Formula & Symmetry & Theory & Result \\
\hline
lanthanum gallium silicide La$_{2}$GaSi$_{3}$ & Pmm2, No. 25 & r²SCAN & lightness (L*) 77; color coordinate a* 5; CIE b* 11; chroma in the CIE L*a*b* colour space 12 \\
Ti$_{4}$AgIn$_{5}$ intermetallic & P4/mmm, No. 123 & r²SCAN & mean Bader charge on titanium atoms 0.85 e; mean Bader charge on silver atoms -0.25 e; mean Bader charge on indium atoms -0.63 e \\
C19H16N2O4 & P1 & r2SCAN+rVV10 & number of electrons in occupied 2p states per N atom 3.6; mean energy of the filled nitrogen 2p states measured from the valence band edge -4.49 eV \\
V$_{2}$CrNi$_{6}$ intermetallic & C2/m, No. 12 & r²SCAN & principal EFG component V$_{zz}$ at the V site -0.63 ×10²¹ V/m²; η$_{Q}$(V) 0.72; V quadrupolar coupling constant C$_{Q}$ (absolute value) 0.789 MHz; maximum vanadium nuclear quadrupole resonance (NQR) frequency 0.160 MHz; principal EFG component V$_{zz}$ at the Cr site -3.70 ×10²¹ V/m²; η$_{Q}$(Cr) 0.04 \\
AgAuCuMg$_{3}$Y$_{3}$ & P-6, No. 174 & r²SCAN & principal EFG component V$_{zz}$ at the Ag site 4.38 ×10²¹ V/m²; η$_{Q}$(Ag) 0.00 \\
strontium silver germanide SrAgGe & Imm2, No. 44 & r²SCAN & principal EFG component V$_{zz}$ at the Ag site 18.6 ×10²¹ V/m²; η$_{Q}$(Ag) 0.13; principal EFG component V$_{zz}$ at the Ge site 10.4 ×10²¹ V/m²; η$_{Q}$(Ge) 0.00; Ge quadrupolar coupling constant C$_{Q}$ (absolute value) 49.3 MHz; maximum germanium nuclear quadrupole resonance (NQR) frequency 8.22 MHz \\
lanthanum nickel nitride LaNiN$_{3}$ & C2/m, No. 12 & r²SCAN & conduction-band density-of-states effective mass 3.1 mₑ; electron effective density of states (Nc) at 300 K 1.3e+20 per cm³; energy separation to the next conduction band 0.08 eV; effective mass of a hole (m*$_{h}$) 0.89 mₑ; density-of-states mass m$_{d}$* for holes 1.2 mₑ; N$_{V}$ (300 K) 3.5e+19 per cm³ \\
Ag2CuSiSe4 & I-4 & r²SCAN & η$_{Q}$(Se) 0.11 \\